At the DFT-r2SCAN level, GeLuMn in Pnma shows a magnetic moment of 0.00 μB/atom.